Simulation summary

Compound & Case & Functional & Remark & Interatomic distance of the newly created Si-Si bond in the reaction product [Å] & new H-Si bond length in the product [Å] \\
\hline
clean Si(001)-(2×1) surface with rebonded SB step edges & reaction SiH3Cl(g) → SiH2Cl* + H* (dissociative adsorption) at the two atoms of the upper terrace's last dimer (bare Si and bare Si), surface cell area 4.73 nm² & r²SCAN+rVV10 & the steps were kept buckled, though a level form with spins is lower in some methods & 2.33 & 1.49 \\